Calculated properties

When Al4BAs3Sb2 in Cm is calculated with DFT-PBEsol, the atomic volume is 23.0 Å³ per atom.